Simulation summary

## BaCo2(PO4)2 [P-3]
r²SCAN results
maximum on-site magnetic moment: 2.44 μ_B
saturation magnetization: 0.00 T
energy of the lowest non-ferromagnetic order relative to the ferromagnetic state: -3 meV per magnetic atom

## BaCr2Te4 [C2/m]
r²SCAN results
volume per atom: 33.1 Å3/atom

## CsZrSe2 [R-3m]
r²SCAN+rVV10 results
volume per atom: 27.9 Å3/atom

## Cs5MnO4 [P-1]
r²SCAN results
ΔHf: -1.47 eV atom⁻¹